{"compound": "In2TeO6", "space_group": "No. 150", "system": "O_{i} defect, in the growth that favours it most", "method": "r2SCAN with HSE06 band edges", "formation energy (E_F = E_g/2) [eV]": 3.53}